Simulation summary

Q: What does r²SCAN+rVV10 give for HfCl4 adsorbed on a full inhibitor layer of ethanol (bound by EtOH + OH* → C2H5O* + H2O; 3.4 per nm²), less one molecule per cell, on a-MoO3 surface (4.1 OH nm⁻²) representing the native oxide of molybdenum (supercell area of 1.46 nm²) (remark: one patch of a glass that a learned potential made)?
A: The nearest-neighbour distance from the molecule's Cl to surface Mo is 2.49 Å, the nearest-neighbour distance from the molecule's Hf to surface O is 2.08 Å, the z-position of the precursor Hf relative to the top heavy atom of the undisturbed layer is -0.8 Å and the Bader charge of the adsorbate is 0.04 e.

Task: estimate the r²SCAN+rVV10 result for AlCl3 adsorbed on a full inhibitor layer of aniline (bound by aniline → C6H6N* + ½ H2; 2.6 per nm²), less one molecule per cell, on clean Mo(110) surface (supercell area of 1.54 nm²).
Answer: nearest-neighbour distance from the molecule's Cl to surface Mo 2.65 Å, nearest-neighbour distance from the molecule's Al to surface Mo 2.58 Å, z-position of the precursor Al relative to the top heavy atom of the undisturbed layer -0.1 Å and Bader charge of the adsorbate -0.53 e

Task: estimate the r²SCAN+rVV10 result for HfCl4 adsorbed on bare β-Mo2N(001) (1.44 nm² cell) (remark: r2SCAN+rVV10's magnetism here may be an artefact; the slab has a lower form).
Answer: nearest-neighbour distance from the molecule's Cl to surface Mo 2.54 Å, maximum adsorption-induced Hf–Cl bond stretching in the molecule 8 % and Bader charge of the adsorbate -0.79 e